Simulation summary

Crystal; Symmetry; Theory; Result
vanadium oxide (V4O5); I4/m, #87; r2SCAN; cell volume per atom 9.9 Å³ per atom
gadolinium sesquisulfide; Pnma, #62; r2SCAN+rVV10; magnetization M 0.00 Bohr magnetons per atom